Task: estimate the r2SCAN result for amorphous Si80Ca20 oxynitride with 52% N (remark: a learned potential made the glass).
Answer: dielectric constant κ (static) 8.86

Q: What does r2SCAN with HSE06's shift give for amorphous zirconium aluminum germanium oxide (Zr0.65Al0.27Ge0.08O1.865) (remark: a learned potential made the glass)?
A: The theoretical Tauc optical gap is 5.17 eV and the refractive index (633 nm) is 2.054.